- Li3Sb (Fm-3m), (110) surface, 13.9 Å film: DFT-PBEsol electron affinity χ 2.9 eV [measured: Li3Sb (hexagonal, P63/mmc): electron affinity 2.9 eV (n-type photocathode)]
- ordered Al0.25In0.75P0.25As0.75 (Pm): DFT-PBEsol formation energy -0.3 eV atom⁻¹
- ScIn2GaO6 (R3): WC (remark: doubtful) hole effective mass (harmonic mean over directions) 1.691 m0
- CuAu-type In0.5Ga0.5P: AM05 volume per atom 23 Å^3/atom
- sodium selenate (Na2SeO4) (Fddd), neutral point defect V_Se, 28-atom cell: DFT-PBEsol cell spin magnetic moment 6 Bohr magnetons, largest on-site spin moment 0.914 Bohr magnetons
- ordered Mg0.75Zn0.25O(11-20) surface (R-3m), 7.6 Å film: DFT-PBE surface formation energy 1.9 J/m^2
- W2MoGeSi5 (Cm): r2SCAN+SOC mean density of states in a window of roughly ±0.2 eV centred on EF 0.074 states/eV per atom
- rock-salt MgSe (Fm-3m): PW91 (remark: doubtful: it includes the strain energy of another functional's geometry) formation energy -1.3 eV atom⁻¹ [measured: formation enthalpy -272 kJ/mol (NaCl type (B1), 298 K)]
- Si4C3Ge (P-4m2), point defect B_C (site 2 of 2), 1 in 12: PET-OMAD-S (machine-learned potential) energy of substitution 0.3 eV
- Sc4Fe3CoRh4 (P2/m): DFT-PBE mass density 7.338 g/cm^3, mean nearest-neighbour distance 2.600 Å, cell parameter a 4.816 Å, lattice parameter b 5.373 Å, unit-cell edge length c 7.154 Å, β angle of the conventional unit cell 90.83 °
- rutile tungsten dioxide(100) surface, 7.4 Å film: DFT-PBEsol E_vac − EF 6.1 eV [measured: WO2 (P21/c): work function 4.95 eV]
- calcite-type GaBO3 (R-3c), Zn substituting for B, 1 in 8: DFT (r2SCAN) cell parameter a 4.636 Å, unit-cell edge length c 14.21 Å, mean distance between the dopant and its 3 nearest neighbours 1.775 Å, change in average atomic volume 2.859 %
- wurtzite indium nitride: PBE+rVV10L theoretical bandgap 0.0 eV [measured: band gap 0.7 eV (wurtzite, 298 K, approximate)]
- PtCu3(010) surface (C2/m), 4.1 Å film: r2SCAN+rVV10 (remark: doubtful: it includes the strain energy of another functional's geometry) surface formation energy 2.2 J/m^2
- pseudobrookite-type magnesium dititanate(001) surface, 15.2 Å film: DFT (LDA) VBM depth below vacuum 6.5 eV
- ilmenite-type zinc metastannate(0001) surface, 4.8 Å film: WC (remark: doubtful: it includes the strain energy of another functional's geometry) surface formation energy 0.6 J/m^2